Within r2SCAN+rVV10, AgMnP₂Se₆ (C2, No. 5) is found to have a states at the Fermi level of 0.39 per eV per atom. Within r2SCAN+rVV10, NaCuIrBr6 (P-31c) is found to have a calculated band gap with spin-orbit coupling of 0.00 eV. Rb₂CuAuF₆ (I4/mmm, No. 139) was studied in r²SCAN, where its mean Bader charge (Rb) equals 0.91 e, its mean Bader charge (Cu) equals 1.40 e, its mean Bader charge (Au) equals 1.12 e and its mean Bader charge (F) equals -0.72 e. CsGaSnS₄ (P2₁/m, No. 11) was studied in r2SCAN+rVV10, where its distance to the next valence band equals 0.28 eV. Au4Zn2Sn3 (C2/m) was studied in r²SCAN, where its interband ε2 (3 eV) equals 10 and its interband ε2 (5 eV) equals 4.1. Ti₅MnIr₆ (Immm, No. 71) was studied in r²SCAN, where its states at the Fermi level per eV per atom of its element (Ti 3d) equals 0.77, its states at the Fermi level per eV per atom of its element (Mn 3d) equals 0.48 and its states at the Fermi level per eV per atom of its element (Ir 5d) equals 0.23. Within r²SCAN, V₅W₂Mo (I4/mmm, No. 139) is found to have a bulk modulus of 216 GPa. Within r²SCAN, Mg4GaAl (Amm2) is found to have a plasma frequency of 7.61 eV, a rms Fermi velocity of 11.0 ×10⁵ m/s, a resistivity times mean free path of 9.78 ×10⁻¹⁶ Ω m², a lowest plasma frequency of 7.38 eV, a highest plasma frequency of 7.73 eV and a resistivity times mean free path along best axis of 9.48 ×10⁻¹⁶ Ω m².